Simulation summary

- (101) surface of α-cristobalite SiO2 with 4.9 F/nm², ligand transfer F* + SiCl4 → Cl* + SiFCl3, which hands Cl to a top Si atom (originally bonded to 3 O and 1 F), surface unit cell of 1.63 nm²: r2SCAN+rVV10 Cl-Si distance at the transition state (a bond that the reaction forms) 2.22 Å, Si-F distance at the transition state (a bond that the reaction forms) 1.81 Å, Si-Cl distance at the transition state (a bond that the reaction breaks) 2.32 Å, F-Si distance at the transition state (a bond that the reaction breaks) 1.93 Å, lower bound on the transition state's imaginary frequency 107 cm-1
- otherwise unpassivated Si(001)-(2×1), reaction SiH2Cl* → SiH2* + Cl* (decomposition of an adsorbed fragment; the group's Cl moves to a surface Si atom that is three or more bonds from its site, and its Si atom bonds to a surface Si atom that is two bonds from its site) at the two atoms of one dimer (Si-SiH2Cl and Ge-Cl), surface cell area 2.36 nm²: r2SCAN+rVV10 Cl-Si distance at the transition state (a bond that the reaction forms) 2.30 Å, Si-Si distance at the transition state (a bond that the reaction forms) 3.08 Å, Si-Cl distance at the transition state (a bond that the reaction breaks) 2.49 Å, lower bound on the transition state's imaginary frequency 175 cm-1
- otherwise unpassivated Si(001)-(2×1), reaction SiHCl* → SiH* + Cl* (decomposition of an adsorbed fragment; the group's Cl moves to a surface Si atom that is two bonds from its site) bridging the two atoms of one dimer (Si and Si), surface cell area 2.36 nm²: r2SCAN+rVV10 Cl-Si distance at the transition state (a bond that the reaction forms) 2.26 Å, Si-Cl distance at the transition state (a bond that the reaction breaks) 2.49 Å, lower bound on the transition state's imaginary frequency 107 cm-1